According to DFT-PBEsol, LiMgRhH6 (space group F-43m) has an elastic constant C44 of 45.66 GPa, a Poisson's ratio (Hill average) of 0.214, a longitudinal speed of sound in a polycrystal of 5.870 km/s, a transverse speed of sound in a polycrystal of 3.543 km/s and an elastic Debye temperature of 589.9 K. According to SevenNet-l3i5+D3(BJ) (machine-learned potential), RbBa2TaO5 (space group Immm) (-0.8% biaxial strain in the (010) plane) has an energy relative to the unstrained cell of 1.384 meV/atom and a mean in-plane stress, positive in tension of -1.561 GPa.